Q: What does r2SCAN meta-GGA give for an O atom (bonded to 1 In, 1 Ga and 2 Zn; 2.57 Å from the defect) at interstitial H (charge -1; as H on metal; nearest metals Zn at 1.7 Å, In at 1.8 Å, Ga at 3.0 Å, Zn at 3.0 Å and Ga at 3.5 Å) in amorphous InGaZnO4 (cooled at 270 K/ps) (remark: not checked against measurements; a learned potential made the glass; usually not the lowest form at this charge; without the cell's charged background, about 0.2 eV higher per unit of positive charge; with the core hole its sign may differ)?
A: The O 1s binding energy shift without final-state effects, relative to the O average in the defect-free film is 0.42 eV and the initial-state O 1s core-level shift (CLS) from the same atom's binding energy in the pristine structure is -0.43 eV.